Simulation summary

compound  space group  theory  nearest neighbours (Pt–Pt) [Å]  nearest neighbours (Pd–Pt) [Å]  nearest neighbours (Pd–Bi) [Å]
PdPt2Bi  Imma  r2SCAN meta-GGA  2.79  2.80  2.81